Simulation summary

A substitutional barium impurity at the strontium site in Sr-Au-Sn compound SrAu4Sn (F-43m) (1 in 4) was studied in AM05, where its calculated gap between filled and empty levels equals 0.000 eV.

Within HSE06 hybrid DFT, the (001) face of rubidium silver sulfide (RbAgS3) (C2/c) (14.0 Å film) is found to have an electron affinity of 2.50 eV.

A substitutional lead impurity at the bismuth site in Ti-Zn-Bi compound Ti6ZnBi (Pm-3) (1 in 4) was studied in r2SCAN meta-GGA, where its substitution energy equals 0.10 eV.

scandium zirconium cobalt silicide (ScZrCoSi2) (C2/m) was studied in DFT (PBEsol) (remark: without LO-TO splitting), where its top optical phonon equals 422 cm⁻¹.

Within r2SCAN meta-GGA, neutral antisite silicon on the nickel sublattice in tantalum ruthenium nickel silicide (Ta2RuNiSi2) (R3m) (24-atom cell) is found to have a net spin moment of the cell of 0.000 μB and a largest spin moment on one atom of 0.000 μB.

Within B1WC, Au4ZnCdSi2Se8 (Pm) is found to have a calculated band gap of 1.73 eV.

Within PET-OMat-S (machine-learned potential), the Nb-Co-Ru-Al compound Nb4Co3RuAl2 (C2) is found to have a shear modulus (Hill average) of 52.71 GPa, a Young's modulus (Hill average) of 144.4 GPa, a highest zone-centre vibration of the computed cell of 407.1 cm⁻¹, a Poisson's ratio (Hill average) of 0.370, a longitudinal speed of sound in a polycrystal of 5.732 km/s and a transverse speed of sound in a polycrystal of 2.607 km/s.

Within DFT (PBEsol), ordered ZnS0.25Te0.75 (Cm) is found to have an onset of strong absorption (10 per μm) of 2.503 eV, a reflectance at 589 nm of 29.51 %, a refractive index at 589 nm of 3.371, an extinction coefficient at 589 nm of 0.153, a refractive index at 193 nm of 1.558 and an extinction coefficient at 193 nm of 2.364.

Within MS-B86bl, the (110) surface of KSrBr3 (Cmcm) (12.6 Å film) is found to have an ionization potential of 6.43 eV.

a Ba2CaCu2ZnO6(101) slab (P4/mmm) (3.7 Å film) was studied in r2SCAN meta-GGA, where its density of states within about 0.2 eV of the Fermi level equals 0.458 states/eV per atom.

Within HSE06 hybrid DFT, the Ni-Au-Cu-Sn compound Ni2AuCuSn4 (P-3m1) is found to have a density of states within about 0.4 eV of the Fermi level of 0.323 states/eV per atom.

The (10-10) surface of Mg2Pd3Sn (P-3m1) (3.9 Å film) was studied in r2SCAN meta-GGA (remark: doubtful), where its density of states within about 0.2 eV of the Fermi level equals 0.324 states/eV per atom.